{"formula": "(0001)-oriented α-Al₂O₃ with its surface hydroxylated to 15.3 bridging OH per nm²", "case": "surface O atom (bonded to Al, and to W of the adsorbate; 0.5 Å above the adsorbate-free surface's top heavy atom) beside the adsorbed product of the step O-H* + WF6 → O-WF5* + HF, coverage = 0.73/nm2", "xc": "r2SCAN ΔSCF on r2SCAN+rVV10 geometries", "remark": "its lab check passed, but had no case like this; the product may have lower forms", "core-level O 1s binding energy (from the vacuum level of the adsorbate-free surface, calibrated to one measured line) [eV]": 535.73, "core-level O 1s binding-energy shift (relative to the substrate's own line) [eV]": 1.49, "initial-state part of the O 1s shift (relative to the substrate's own line) [eV]": 2.02, "final-state (screening) part of the O 1s shift (relative to the substrate's own line) [eV]": -0.53}
{"formula": "cuprite (Cu₂O)", "case": "Sn on the Cu site", "xc": "r2SCAN with HSE06 band edges", "remark": "such peaks were too low in GaN", "emission peak if radiative (hole capture at charge 0) [eV]": 1.40}
{"formula": "IrSi", "sg": "Pnma", "case": "randomly placed Ir vacancies, 6.0 per 100 lattice sites, or 12% of the Ir sites, atoms at rest, averaged over directions", "xc": "LDA + Kubo-Greenwood on PBEsol geometries", "remark": "not checked against measurements; over 15% unsure, as the sampled cells differ; the true value may be far higher, owing to localization; part may come from the host's own distortion", "residual resistivity [μΩ cm]": 278, "residual resistivity per defect concentration [μΩ cm per % of sites]": 46}
{"formula": "CF₄ on CH₃-terminated Si(111), all top-layer Si dangling bonds capped by CH₃", "case": "molecular adsorption, coverage 0.87 nm⁻²", "xc": "RPBE-D3//r2SCAN+rVV10", "remark": "not checked against measurements", "adsorption energy (negative if bound) [eV]": -0.10}
{"formula": "P21/c monoclinic phase of ZrO₂ with Lu dopants on 12.5% of cation sites and Ta co-dopants on 12.5%", "case": "zero external stress, random alloy modelled by one Zr₂₄Lu₄Ta₄O₆₄ SQS", "xc": "HSE06 hybrid DFT", "mean static permittivity (at fixed strain)": 19.6, "lowest principal static permittivity (at fixed strain)": 16.2, "middle principal static permittivity (at fixed strain)": 20.3, "highest principal static permittivity (at fixed strain)": 22.3}
{"formula": "Al(hfac)(CH3) adsorbed on Ru(0001)", "case": "hfac: hexafluoroacetylacetonate", "xc": "RPBE//rev-vdW-DF2", "remark": "the same calculation in rev-vdW-DF2 missed its lab check", "formation energy (against Al(s), CH4(g), H2O(g), HF(g) and H2(g)) [eV]": 9.78}
{"formula": "gas-phase dissociation InMe(CF3) → In(CF3) + CH3", "xc": "B2GP-PLYP-D3(BJ)//ωB97X-D3(BJ)", "remark": "not checked against measurements", "bond dissociation energy at 0 K [eV]": 0.84}
{"formula": "the reaction Al(C2H5)2(CH3O)* → Al(C2H5)2* + CH3O* on Al-terminated Al3Ta(110)", "xc": "r2SCAN+rVV10//rev-vdW-DF2", "remark": "the same calculation in rev-vdW-DF2 missed its lab check; the top lies below the separated reactants or products", "activation barrier from the adsorbed reactant [eV]": 0.51, "energy of the transition state relative to the gas-phase reactant [eV]": -1.87}